Computed values

| crystal | symmetry | case | lab value | theory | remark | IP [eV] |
|---|---|---|---|---|---|---|
| InGaS3 | #8 | (010) surface, film thickness 7.7 Å | - | DFT-PBEsol | - | 6.32 |
| ordered Hf0.5Zr0.5O2 | #59 | (100) surface, film thickness 3.6 Å | - | HSE06@PBE | - | 7.31 |
| MoSTe | #160 | 2D sheet, 1-layer-thick film | - | PBE+D3(BJ) | doubtful | 5.89 |
| ordered Ga0.5Al0.5N | #156 | (11-20) surface, film thickness 9.4 Å | - | PBE+D3(BJ) | - | 5.85 |
| Sr4As2O | #139 | (100) surface, film thickness 4.9 Å | - | DFT-r2SCAN | - | 2.75 |
| Ti2N2O | #36 | (110) surface, film thickness 20.5 Å | - | DFT-PBEsol | - | 4.66 |
| zincblende gallium phosphide | #216 | (110) surface, film thickness 7.7 Å | ionisation energy 5.98 eV (single crystal, (110) face, 1x1 surface) | DFT-PBEsol | - | 5.35 |
| In4TeSeS2 | Cm | sheet, 2 layers | - | PBE+D3(BJ) | doubtful | 5.83 |